{"compound": "C2 Hf2 N3 Ti3", "space_group": "Imm2", "method": "LDA", "remark": "doubtful: it includes the strain energy of another functional's geometry", "formation enthalpy [eV atom⁻¹]": -1.64}
{"compound": "CuInBr4", "space_group": "P3m1", "method": "PBE+D3(BJ)", "formation enthalpy [eV atom⁻¹]": -0.61}
{"compound": "Na2CaZrO4", "space_group": "P1", "method": "PBE", "remark": "doubtful: it includes the strain energy of another functional's geometry", "formation enthalpy [eV atom⁻¹]": -2.73}
{"compound": "Al2 La1 Pr1 Si2", "space_group": "Imm2", "method": "PBE", "formation enthalpy [eV atom⁻¹]": -0.67}
{"compound": "C2 Si1 Zr1", "space_group": "P3m1", "method": "LDA", "remark": "doubtful: it includes the strain energy of another functional's geometry", "formation enthalpy [eV atom⁻¹]": -0.02}
{"compound": "S1 Sn1 Ti1", "space_group": "P3m1", "method": "MACE-MPA-0 (machine-learned potential)", "formation enthalpy [eV atom⁻¹]": -0.66}
{"compound": "As1 Br1 Hg2", "space_group": "R3m", "method": "PW91", "formation enthalpy [eV atom⁻¹]": -0.33}
{"compound": "InVP2Cl2", "space_group": "Cm", "method": "PBE+D3(BJ)", "formation enthalpy [eV atom⁻¹]": -0.43}
{"compound": "Pb4 Se3 Te1", "space_group": "P4mm", "method": "LDA", "formation enthalpy [eV atom⁻¹]": -0.46}
{"compound": "Ac3Ge", "space_group": "P63/mmc", "method": "PET-OMat-S (machine-learned potential)", "formation enthalpy [eV atom⁻¹]": -0.16}
{"compound": "As1 P1 Ru4", "space_group": "P4mm", "method": "r²SCAN", "formation enthalpy [eV atom⁻¹]": -0.12}
{"compound": "6H-SiC", "space_group": "P63mc", "method": "r²SCAN", "remark": "doubtful: it includes the strain energy of another functional's geometry", "formation enthalpy [eV atom⁻¹]": -0.36, "measured": "formation enthalpy -65.2 kJ/mol (6H, 298 K)"}
{"compound": "CsSnI2Br", "space_group": "Imma", "system": "C2/m order", "method": "PBE", "formation enthalpy [eV atom⁻¹]": -1.19}
{"compound": "Al1 Ga1 N3 Y1", "space_group": "Cm", "method": "PET-OMAD-S (machine-learned potential)", "formation enthalpy [eV atom⁻¹]": -1.22}
{"compound": "K1 Nb1 Se3", "space_group": "R3m", "method": "MS2", "formation enthalpy [eV atom⁻¹]": -0.81}
{"compound": "Cu2GaAlO4", "space_group": "P-3m1", "method": "revPBE", "formation enthalpy [eV atom⁻¹]": -1.52}